| Crystal | Space group | System | Functional | Total energy per atom referenced to zero strain [meV/atom] | Mean in-plane stress σ_∥ (positive = tensile) [GPa] |
|---|---|---|---|---|---|
| kesterite Cu2ZnSnSe4 | I-4 | +2% biaxial strain in the (001) plane | PET-MAD-S 1.6 (machine-learned potential) | 3.555 | 1.211 |